{"compound": "tetragonal SrPdCl4", "space_group": "I4/mcm, tetragonal", "system": "Na_{Sr}", "method": "r²SCAN, against HSE06's band edges", "defect donor level below the conduction band edge [eV]": 2.52, "acceptor ionization energy of the dopant [eV]": 0.66, "distance of the deepest charge transition level from the closer band edge [eV]": 0.66}
{"compound": "antifluorite Li2Te", "space_group": "Fm-3m, cubic", "system": "Vac_{Li}", "method": "r²SCAN, against HSE06's band edges", "defect donor level below the conduction band edge [eV]": 3.20, "acceptor transition level relative to the valence band maximum [eV]": 0.60, "distance of the deepest charge transition level from the closer band edge [eV]": 0.60}